DFT results

According to PBEsol, a neutral Ge antisite on the Zr site (4-fold site) in Zr<sub>3</sub>GeO<sub>8</sub> (I-42m) (supercell of 24 atoms) has a computed largest spacing between adjacent energy levels near the Fermi level of 3.713 eV and a computed HOMO-LUMO gap of 3.713 eV.
According to HSE06, a P atom occupying a C lattice site (site 2 of 8) in Ti<sub>3</sub>Si<sub>5</sub>C<sub>8</sub> (P3m1) (3.12% P doping) has a computed largest spacing between adjacent energy levels near the Fermi level of 1.406 eV and a computed HOMO-LUMO gap of 0.000 eV.
At the HSE06 level, GaAl<sub>3</sub>As<sub>4</sub> (Cm) shows a computed largest spacing between adjacent energy levels near the Fermi level of 2.062 eV and a computed HOMO-LUMO gap of 2.062 eV. In the lab, Ga0.25Al0.75As (alloy, F-43m) shows a band gap of 2.0 eV (300 K, indirect, Schottky barrier photoresponse).
At the GW (G0W0 from r2SCAN) level, CsRbAuP (Amm2) shows a computed largest spacing between adjacent energy levels near the Fermi level of 1.354 eV and a computed HOMO-LUMO gap of 1.354 eV.